Within r2SCAN, InGaTe2 (I222) (remark: doubtful: it includes the strain energy of another functional's geometry) is found to have a mixing energy relative to InTe and GaTe in the I4/mcm structure of 6.706 meV/atom.

Within PBE, Ga$_{3}$InTe$_{4}$ (I422, #97) (remark: doubtful: the cell and its end members may not have kept one structure) is found to have a mixing energy relative to InTe and GaTe in the I4/mcm structure of -15.61 meV/atom.